First-principles data

According to LAK on r²SCAN geometries, an O atom (bonded to 3 In and 1 Zn at 2.01 to 2.13 Å) in amorphous oxide with a metal composition of In:Ga:Zn = 2:1:1 (pristine structure from quench run 2) (remark: such values missed their lab check; a learned potential made the glass) has a quadrupole coupling C_Q of ¹⁷O of -1.36 MHz.
At the optB88-vdW//rev-vdW-DF2 level, N$_2$H$_4$* dissociation to NH$_2$NH* and H* on the Ru(0001) surface at a Cp precoverage of 1.3 nm⁻² (1.59 nm² surface supercell) (remark: not checked against measurements) shows a reaction energy (each species adsorbed separately) of -0.73 eV.
At the a mean-field microkinetic model on r²SCAN+rVV10//rev-vdW-DF2 (worse than guessing on published processes) level, thermal ALD of IrSi on Si-terminated IrSi(011) (b < a < c setting) using IrCl(CO)$_3$ followed by SiH$_3$N(CH$_3$)$_2$ (doses: 10 Pa for 2 s then 100 Pa for 10 s, with 5 s purges) (remark: this model missed its lab check; growth from the precursor alone may be false; the model has no sink for the precursor's carbon, so any that stays limits growth; some by-products' volatility is assumed; no growth of IrSi, with solid SiC favoured; that may be false, as this functional puts deposition too far uphill; not yet steady) shows a net Ir growth per cycle (200 °C) of 0.00 atoms/nm² and a net Si growth per cycle (200 °C) of 0.00 atoms/nm².
According to LAK, LiIrGa2 in Fm-3m (r2SCAN structure) has a product ρλ of resistivity and mean free path (constant mean free path) of 8.43 ×10⁻¹⁶ Ω m².
According to r²SCAN-D4//ωB97X-D3(BJ), the gas-phase dissociative ionization e⁻ + IMe → C4H5N2 (SMILES C[N+]1=[C-][N]C=C1) + CH3⁺ + 2 e⁻ (parent molecule: 1,3-dimethylimidazol-2-ylidene) has a thermochemical threshold energy at 0 K of 13.01 eV.
According to r²SCAN+rVV10 on rescaled rev-vdW-DF2 geometries, Br substituting for one Si atom 2.1 Å beneath the Ru/Si-terminated (110) surface of CsCl-type RuSi (remark: the same calculation in rev-vdW-DF2 missed its lab check on pure metals) has a substitution energy (Br taken from gaseous HBr minus ½ H2, Si returned to solid Si) of 5.31 eV and a segregation energy (from the like site 4.2 Å deep, negative if this site is favored) of -0.24 eV.
According to rev-vdW-DF2, the splitting of a C6 chain into CCCC and C2 (all adsorbed) on the (211) face of rhodium (chain-C6: a chain of bare carbon atoms) (remark: not checked against measurements) has a reaction energy (each species adsorbed separately) of -0.72 eV.
According to HSE06 ΔSCF on r²SCAN+rVV10 geometries, a surface O atom (bonded to 3 Y, and to Hf of the adsorbate; 0.5 Å below the adsorbate-free surface's top heavy atom) beside the adsorbed product of the step O-H* + HfCl4 → O-HfCl3* + HCl on hydroxylated bixbyite Y$_2$O$_3$(111) surface with 3.1 bridging OH groups per nm² (surface coverage 0.52 nm⁻²) (remark: its lab check passed, but had no case like this; the product may have lower forms) has a core-level O 1s binding energy (from the vacuum level of the adsorbate-free surface, calibrated to one measured line) of 534.05 eV and a core-level O 1s binding-energy shift (relative to the substrate's own line) of 1.25 eV.
According to GGA-PBEsol, the band of the antisymmetric stretch of H bonded to two Si (one mode per cell) at the reacting site after the step Si2H6(g) → Si2H5* + H* (at the two atoms of one dimer (bare Si and bare Ge)) on clean 2×1-reconstructed Si(001) surface (2.4 nm² supercell) (remark: not checked against measurements; the product may have lower forms) has an infrared intensity (per cell, field normal to the surface) of 66 km/mol.
At the HSE06-D3(BJ)//r²SCAN+rVV10 with a CCSD(T) cluster correction level, the etch step (*O)3Si(NH2) + HF(g) + NH3(g) → (*O)2SiF(NH2) + *OH + NH3(g) (HF breaking the Si-O back bond, with NH3 as the proton's relay) on α-cristobalite SiO2(101) with 4.9 NH2 per nm² (1.63 nm² cell) (remark: r2SCAN+rVV10 missed its lab check on barriers; a better way to the gas may need less; the surface is metastable, as it has a lower form) shows an overall barrier (largest rise from any state to a later one, desorption included) of 1.25 eV.
According to RPBE//rev-vdW-DF2, ligand detachment on Al-terminated RuAl(100) (Al(CH$_3$CH(CH$_2$)CH$_3$) → Al + CH$_3$CH(CH$_2$)CH$_3$, all species adsorbed) has an activation barrier from the adsorbed reactant of 0.23 eV.
According to r²SCAN-D4/SMD//B3LYP-D4, the aqueous cleavage of the Y-O bond of Y(OH)2(H2O)-OY(OH)2(H2O) (a cluster model of Y2O3) by HF with H3O⁺ (3 further explicit waters, etchant at 1 mol/L, its parts already together, a path on which the metal first binds the new group) (remark: this method missed its lab check; rough, as its top isn't a saddle; the metal has fewer neighbors than in many solids, so may react far more easily than its film; the metal may hold too few waters; ωB97M-V's barriers on metals are below measured ones; forms with a further bridge, which can be much lower, were left out) has a Gibbs energy barrier at 25 °C (largest rise from the reactants or any minimum reached first) of 32.7 kJ/mol and a log10 of the Eyring rate per bond in s⁻¹ (25 °C, 1 mol/L of preassociated etchant) of 7.1.
According to HSE06-D3(BJ)//r²SCAN+rVV10, the reaction Cu(CH3COO)* → Cu vacancy + Cu(CH3COO)(g) at a top Cu atom (originally bonded to 3 Cl) on (110) facet of CuCl (surface unit cell of 1.60 nm²) (remark: not checked against measurements; the whole slab distorted, so it may not be the real surface) has a desorption energy of the etch product of 3.30 eV.
At the ωB97M-V/SMD//B3LYP-D4 level, Ge-O bond rupture in the SiGe-oxide model cluster GeF$_3$-OSiH$_3$ by the F⁻ anion in aqueous media (with 3 extra explicit water molecules and 1 M etchant, via an associative route) (remark: this method missed its lab check; no saddle was found, so a constrained structure stands in for it; in ωB97M-V/SMD it lies below a neighboring minimum, so is no barrier from that side) shows a Gibbs energy of the first transition state relative to the separated reactants (Ge-O forms and H transfer, 25 °C) of 39.2 kJ/mol.
According to r2SCAN meta-GGA, an O atom (bonded to 2 In and 1 Zn; to 2 In and 2 Zn without the defect; 2.21 Å from the defect) at an O vacancy holding two H (charge +2; as one H on metal and a hydroxyl; the missing O was bonded to 1 In, 1 Ga and 1 Zn; nearest metals Zn at 1.7 Å, Ga at 2.0 Å, In at 2.8 Å, Zn at 3.3 Å and Zn at 3.3 Å) in amorphous In-Ga-Zn oxide (In:Ga:Zn = 5:1:6) (remark: not checked against measurements; a learned potential made the glass; without the cell's charged background, about 0.2 eV higher per unit of positive charge; with the core hole its sign may differ) has an initial-state O 1s binding-energy shift (relative to its element's mean in the defect-free film) of -0.38 eV and an initial-state O 1s binding-energy shift (relative to the same atom without the defect) of 0.11 eV.
At the scalar-relativistic PBE0 level, the C–F pair (neutral atoms, isolated) (classical trajectories on the repulsive branch of the lowest potential curve found, at the stated c.m. energy) (remark: not checked against measurements) shows a momentum-transfer cross section (at 100 eV) of 1.17 Å², a momentum-transfer cross section (at 300 eV) of 0.660 Å², a momentum-transfer cross section (at 1000 eV) of 0.258 Å² and a momentum-transfer cross section (at 3000 eV) of 0.0853 Å².
At the rev-vdW-DF2 level, solid Hf(C13H21)(C7H7) (C13H21 has SMILES CC(C)(C)c1cc[c-](C(C)(C)C)c1, C7H7 has SMILES C1=CC=C[CH-]C=C1) (molecular crystal, P21/c symmetry, primitive-cell Z = 4, hypothetical structure with the Zr analogue as template) (remark: this method missed its lab check on differences between like compounds; this functional's sublimation energies depend on the pseudopotentials) shows a static sublimation energy (no vibrations) of 126.2 kJ/mol, a sublimation enthalpy at 298 K (estimated as the static energy minus 2RT) of 121.3 kJ/mol, an energy to separate the crystal into unrelaxed molecules of 128.2 kJ/mol and an energy change of a free molecule on relaxing from its shape in the crystal of -2.0 kJ/mol.
At the harmonic transition-state theory on RPBE//rev-vdW-DF2 level, the transfer of SiH$_3$ from adsorbed cyclo[C(CH$_2$CH$_3$)(SiH$_3$)CHCHCHCH] to the Si-terminated (111) face of NiSi$_2$ to leave an adsorbed EtCp ligand shows a log10 of the backward rate constant in s⁻¹ (300 °C, per site at unit coverages) of -3.4 and a log10 of the reaction probability per collision from the gas (300 °C) of -15.4.
At the HSE06-D3(BJ)//r²SCAN+rVV10 level, the reaction SiH2Cl2(g) → SiHCl2* + H* (dissociative adsorption; SiHCl2 goes to the C atom and H to the Si atom) at the two atoms of one dimer (bare Si and bare C) on clean Si(001)-2×1 (2.36 nm² cell) (remark: r2SCAN+rVV10 missed its lab check on barriers) shows an activation barrier (from the adsorbed state) of 0.20 eV, a transition-state energy (relative to the separated reactants) of -0.50 eV, a reverse barrier of 2.35 eV and an overall barrier (largest rise from any state to a later one) of 0.20 eV.
According to LC-ωPBE-D3(BJ)/SMD//B3LYP-D4, the formation of GaBr(OH)$_2$(H$_2$O) and Ga(OH)$_3$(H$_2$O) from HBr and Ga(OH)$_2$(OGa(OH)$_2$(H$_2$O))(H$_2$O) in aqueous solution (1 mol dm⁻³ in pure water, undissociated forms, no explicit solvent) (remark: checked against only a few measurements) has a Gibbs energy of reaction at 25 °C of -30.4 kJ/mol.
At the RPBE//rev-vdW-DF2 level, the reaction CH3CH* → CH3* + CH* on Si-terminated TaSi2(10-12) shows an activation barrier from the adsorbed reactant of 1.80 eV.
According to B3LYP-D4/C-PCM, TS1 (SiHF$_2$-GeH$_3$ + HF, Si–Ge cleavage, SiGe cluster model, aq.) (3 further explicit waters, etchant at 1 mol/L, associative path; at this point: Si-F forms and H transfer) has a Si-Ge distance (bond to the leaving group) of 2.382 Å, a magnitude of the imaginary frequency of 133 cm-1, a Si-F distance (forming bond) of 2.431 Å and an angle between the forming bond and the bond to the leaving group of 79 degrees.
According to r2SCAN meta-GGA, a Zn atom (neighbours O at 1.96, 1.99, 2.01 and 2.04 Å; nearest metal Zn at 2.69 Å; 4.57 Å from the defect) at an O vacancy (charge +1; the missing O was bonded to 1 Ga and 2 Zn; nearest metals Zn at 1.4 Å, Ga at 1.8 Å, Zn at 3.0 Å, Zn at 3.3 Å and Ga at 3.4 Å) in a-Ga-Zn-O (cation ratio Ga:Zn = 1:2) (remark: not checked against measurements; a learned potential made the glass; the isotropic part lacks core polarization; this form is never the stable one in HSE06) has an isotropic ⁶⁷Zn hyperfine coupling of 22.3 MHz, a principal ⁶⁷Zn hyperfine value (smallest in size) of 21.6 MHz, a principal ⁶⁷Zn hyperfine value (middle in size) of 21.8 MHz and a principal ⁶⁷Zn hyperfine value (largest in size) of 23.5 MHz.
At the CCSD(T)//ωB97X-D3(BJ) level, the gas-phase dissociative electron attachment e⁻ + AcOEt → CH3CHOC(O)CH3 + H⁻ (parent molecule: ethyl acetate) (remark: not checked against measurements) shows a thermochemical threshold energy at 0 K of 3.43 eV.